Simulation summary

## HfTaSe<sub>3</sub>Te [Pm, #6], neutral V<sub>Se</sub> defect (site 4 of 6), supercell of 24 atoms
GGA-PBE results
density of states within about 0.4 eV of the Fermi energy: 0.514 states/eV per atom

## rock-salt titanium nitride, (001) face, film 6.4 angstroms in thickness
GGA-PBE results
mean distance to the closest neighbouring atom: 2.061 Å
vertical distance between the film's topmost and bottommost nuclei: 4.380 Å
smallest interatomic separation: 1.991 Å

## CdZnNF [P3m1], (11-20) surface, 10.2 Å film
GGA-PBEsol results
mean distance to the closest neighbouring atom: 2.045 Å
vertical distance between the film's topmost and bottommost nuclei: 8.888 Å
smallest interatomic separation: 1.875 Å

## ZnS [P42/mnm]
PBE+D3(BJ) results
calculated VBM–CBM gap: 2.30 eV
experimental value: ZnS (phase not stated): band gap 3.54 eV (298 K)